Calculations on In8GaBi2 [C2/m] with r²SCAN yield an energy of formation of 0.05 eV per atom.
With r²SCAN, we obtain for ZrInSn [Cmcm] an energy of formation of -0.42 eV per atom.
With r2SCAN+U, we obtain for Li4MnPtO6 [C2] an energy of formation of -1.88 eV per atom.
Calculations on K3Cu2PuCl9 [C2/m] with r2SCAN+U+rVV10 yield an energy of formation of -1.77 eV per atom.
With r²SCAN, we obtain for Ca4Ir3 [C2/c] an energy of formation of -0.42 eV per atom.
Calculations on RbAc2IrO6(O2) [P2/m] with r²SCAN yield an energy of formation of -2.02 eV per atom.
With r²SCAN, we obtain for Sr2Mg3Ga2 [C2/m] an energy of formation of -0.28 eV per atom.
With r²SCAN, we obtain for Cs4IrO4 [C2/m] an energy of formation of -1.34 eV per atom.
With r²SCAN, we obtain for K2RhF6 [P-3m1] an energy of formation of -2.46 eV per atom.
Calculations on Sc3Au9Zn2 [Immm] with r²SCAN yield an energy of formation of -0.53 eV per atom.
Calculations on Na3Sr3AlSb4 [P63mc] with r2SCAN+rVV10 yield an energy of formation of -0.92 eV per atom.
With r²SCAN, we obtain for Mg4MnNb3N8 [R-3m] an energy of formation of -1.12 eV per atom.
With r²SCAN, we obtain for Ti3Co2In [P4/mmm] an energy of formation of -0.32 eV per atom.
Calculations on Y6AlS3 [P21/m] with r2SCAN+rVV10 yield an energy of formation of -1.45 eV per atom.
Calculations on HfWFe4 [F-43m] with r²SCAN yield an energy of formation of 0.01 eV per atom.
With r2SCAN+rVV10, we obtain for Y8GaSb3Te4 [R-3m] an energy of formation of -1.45 eV per atom.
Calculations on Co(OH)Cl [P63mc] with r2SCAN+U+rVV10 yield an energy of formation of -1.14 eV per atom.
Calculations on DyPdIn [P-62m] with r²SCAN yield an energy of formation of -0.92 eV per atom.
With r²SCAN, we obtain for NiIrCu14 [Amm2] an energy of formation of 0.03 eV per atom.
With r²SCAN, we obtain for GeO2 [C2221] an energy of formation of -1.72 eV per atom. Measurements on GeO2 (phase not stated) find a formation enthalpy of -535 kJ/mol, or -1.85 eV/atom.
Calculations on La5Si5I3 [C2/m] with r2SCAN+rVV10 yield an energy of formation of -1.16 eV per atom.
With r²SCAN, we obtain for Na3Cr3VSe8 [R-3m] an energy of formation of -1.03 eV per atom.
Calculations on BaFe2AsP [I4mm] with r²SCAN yield an energy of formation of -0.74 eV per atom.
With r²SCAN, we obtain for LiB2PO6 [C2/c] an energy of formation of -2.49 eV per atom.